Computed values

Within HSE06 with spin–orbit coupling, electron carriers in Ba3 O7 Ti2 in Fmm2 is found to have a Seebeck coefficient at 600 K (doping 1e+18 per cm³) of -658 μV/K, a Seebeck coefficient at 600 K (doping 1e+19 per cm³) of -460 μV/K, a Seebeck coefficient at 600 K (doping 1e+20 per cm³) of -264 μV/K and a Seebeck coefficient at 600 K (doping 1e+21 per cm³) of -82 μV/K.